Computed values

zinc-blende GaP (F-43m), Nb on Ga's site, in its lowest form at each charge; r2SCAN (remark: the spin is unsure; not checked against measurements); relaxation volume at charge -1, Fermi level at the top of the valence band: 6.3 Å3; relaxation volume (charge state -1, electron reservoir at the CBM): 9.3 Å3; biaxial strain coefficient of the defect formation energy ((001) plane, tensile positive), lowest value over all orientations, charge state -1, Fermi energy at the valence-band edge: -56 meV/%; (dE_f/dε_∥)_max over orientations, (001) biaxial strain, tension positive, q = -1, E_F = E_VBM: -6 meV/%; lowest slope of formation energy vs. tensile strain among defect orientations, uniaxial stress along [110], charge -1, Fermi level at the valence band maximum: -27 meV/%; max ∂E_form/∂ε for [110] uniaxial stress, tension positive, maximum taken over orientations, charge state q = -1, ε_F = VBM: -3 meV/%
monoclinic hafnium(IV) oxide (P2_1/c, no. 14), Ba_Hf-W_Hf complex, in its lowest form at each charge; DD-r2SCAN (remark: not checked against measurements); relaxation volume at charge -2, Fermi level at the top of the valence band: 21.3 Å3; relaxation volume (charge state -2, electron reservoir at the CBM): 18.8 Å3
MgO (Fm-3m), Ti on Mg's site next to a vacancy of Mg, in its lowest form at each charge; HSE06 (remark: not checked against measurements); relaxation volume at charge -2, Fermi level at the top of the valence band: 8.0 Å3; relaxation volume (charge state -2, electron reservoir at the CBM): -12.6 Å3
hafnium(IV) silicate (I4_1/amd, no. 141), Al_Si-Va_O complex, in its lowest form at each charge; DD-r2SCAN (remark: not checked against measurements); relaxation volume at charge +1, Fermi level at the top of the valence band: 3.2 Å3; relaxation volume (charge state +1, electron reservoir at the CBM): 7.1 Å3; gradient of formation energy against tensile biaxial strain, (001) plane, charge +1, p-type limit (E_F at VBM): -52 meV/%; lowest slope of formation energy vs. tensile strain among defect orientations, uniaxial stress along [100], charge +1, Fermi level at the valence band maximum: -98 meV/%; max ∂E_form/∂ε for [100] uniaxial stress, tension positive, maximum taken over orientations, charge state q = +1, ε_F = VBM: 49 meV/%
α-quartz germanium(IV) oxide, Ti_i, in the lowest form on its migration path; PBEsol (remark: a rival form or path lies close; not checked against measurements); relaxation volume at charge +4, Fermi level at the top of the valence band: -21.4 Å3; relaxation volume (charge state +4, electron reservoir at the CBM): -1.5 Å3
alpha-quartz silicon(IV) oxide (P3_221, no. 154), Ge_Si-F_i complex, in its lowest form at each charge; r2SCAN (remark: not checked against measurements); relaxation volume at charge -1, Fermi level at the top of the valence band: 23.4 Å3; relaxation volume (charge state -1, electron reservoir at the CBM): 8.5 Å3; gradient of formation energy against tensile biaxial strain, (001) plane, charge -1, p-type limit (E_F at VBM): -146 meV/%; lowest slope of formation energy vs. tensile strain among defect orientations, uniaxial stress along [100], charge -1, Fermi level at the valence band maximum: -74 meV/%; max ∂E_form/∂ε for [100] uniaxial stress, tension positive, maximum taken over orientations, charge state q = -1, ε_F = VBM: -36 meV/%
bromellite (beryllium monoxide), Va_Be-Va_Be complex, in its lowest form at each charge; HSEsol (remark: the spin is unsure; not checked against measurements); relaxation volume at charge -1, Fermi level at the top of the valence band: 4.5 Å3; relaxation volume (charge state -1, electron reservoir at the CBM): -3.4 Å3; gradient of formation energy against tensile biaxial strain, (001) plane, charge -1, p-type limit (E_F at VBM): -175 meV/%; lowest slope of formation energy vs. tensile strain among defect orientations, uniaxial stress along [100], charge -1, Fermi level at the valence band maximum: -70 meV/%; max ∂E_form/∂ε for [100] uniaxial stress, tension positive, maximum taken over orientations, charge state q = -1, ε_F = VBM: -59 meV/%
cadmium(II) telluride, F_i, in the lowest form on its migration path; r2SCAN (remark: not checked against measurements); relaxation volume at charge -1, Fermi level at the top of the valence band: -2.1 Å3; relaxation volume (charge state -1, electron reservoir at the CBM): -14.8 Å3
cubic scandium sesquioxide (Ia-3, no. 206), Al_Sc-Va_O complex, in its lowest form at each charge; HSE06 (remark: not checked against measurements); relaxation volume at charge +1, Fermi level at the top of the valence band: -7.1 Å3; relaxation volume (charge state +1, electron reservoir at the CBM): -5.8 Å3
4H-carborundum, vanadium-for-Si substitution, in its lowest form at each charge; r2SCAN (remark: not checked against measurements); V_rel (q = 0): 3.8 Å3; rate of change of formation energy with (001) in-plane biaxial tensile strain at charge 0: -122 meV/%; minimum ∂E_form/∂ε over orientations, uniaxial tension along [100] with lateral relaxation, charge state 0: -55 meV/%; maximum ∂E_form/∂ε over orientations, uniaxial tension along [100] with lateral relaxation, charge state 0: -36 meV/%
gallium monoarsenide, S_As-Zn_Ga complex, in its lowest form at each charge; HSE06; V_rel (q = 0): -4.4 Å3; rate of change of formation energy with (001) in-plane biaxial tensile strain at charge 0: 23 meV/%; strain coefficient of the formation energy for uniaxial stress along [110], tension positive, charge state q = 0: 11 meV/%
alpha-aluminum(III) oxide (R-3c, no. 167), Ca_Al-Va_Al complex, in its lowest form at each charge; DD-r2SCAN (remark: not checked against measurements); relaxation volume at charge -2, Fermi level at the top of the valence band: 16.1 Å3; relaxation volume (charge state -2, electron reservoir at the CBM): 0.0 Å3; gradient of formation energy against tensile biaxial strain, (001) plane, charge -2, p-type limit (E_F at VBM): -479 meV/%; lowest slope of formation energy vs. tensile strain among defect orientations, uniaxial stress along [100], charge -2, Fermi level at the valence band maximum: -255 meV/%; max ∂E_form/∂ε for [100] uniaxial stress, tension positive, maximum taken over orientations, charge state q = -2, ε_F = VBM: -84 meV/%
ordered Hf0.5Zr0.5O2 (Pc, no. 7), Y_Hf-Va_O complex, an ordered alloy, in its lowest form at each charge; HSE06 (remark: not checked against measurements); V_rel (q = 0): 4.4 Å3
boron nitride (F-43m, no. 216), O_N-Si_B complex, in its lowest form at each charge; r2SCAN (remark: the pair may not be bound; not checked against measurements); relaxation volume at charge +2, Fermi level at the top of the valence band: 7.9 Å3; relaxation volume (charge state +2, electron reservoir at the CBM): 9.0 Å3; gradient of formation energy against tensile biaxial strain, (001) plane, charge +2, p-type limit (E_F at VBM): -305 meV/%; lowest slope of formation energy vs. tensile strain among defect orientations, uniaxial stress along [110], charge +2, Fermi level at the valence band maximum: -168 meV/%; max ∂E_form/∂ε for [110] uniaxial stress, tension positive, maximum taken over orientations, charge state q = +2, ε_F = VBM: -139 meV/%
wurtzite ZnO (P63mc, No. 186), Tc substitutional on Zn, lowest-energy configuration for each charge state; DD-r2SCAN (remark: the spin is unsure; not checked against measurements); relaxation volume at charge +2, Fermi level at the top of the valence band: 10.2 Å3; relaxation volume (charge state +2, electron reservoir at the CBM): 15.2 Å3; gradient of formation energy against tensile biaxial strain, (001) plane, charge +2, p-type limit (E_F at VBM): -189 meV/%; lowest slope of formation energy vs. tensile strain among defect orientations, uniaxial stress along [100], charge +2, Fermi level at the valence band maximum: -55 meV/%; max ∂E_form/∂ε for [100] uniaxial stress, tension positive, maximum taken over orientations, charge state q = +2, ε_F = VBM: -46 meV/%